{"formula": "hafnium dioxide", "sg": "Pca2₁", "case": "Si at the Hf position neighboring F at the O position, ground-state structure at each charge state q", "xc": "DFT-HSE06", "remark": "not checked against measurements", "hydrostatic strain-induced shift in formation energy for charge state q = -1 at ΔV/V = -1.5%, with EF at the valence band maximum [meV]": 190, "hydrostatic strain-induced shift in formation energy for charge state q = -1 at ΔV/V = +1.5%, with EF at the valence band maximum [meV]": -196, "strain-induced shift in formation energy under -2% in-plane biaxial strain on (001), q = -1, EF = E_VBM [meV]": 234, "strain-induced shift in formation energy under +2% in-plane biaxial strain on (001), q = -1, EF = E_VBM [meV]": -345, "formation energy change ΔE_form at the VBM for defect charge -1 (uniaxial stress ∥ [100], -1% strain) [meV]": 28, "formation energy change ΔE_form at the VBM for defect charge -1 (uniaxial stress ∥ [100], +1% strain) [meV]": -37}